| Formula | Space group | Method | Average DOS within approximately ±0.2 eV of the Fermi level [states/eV per atom] |
|---|---|---|---|
| RuCoNiSi6 | I4mm | GGA-PBE | 0.374 |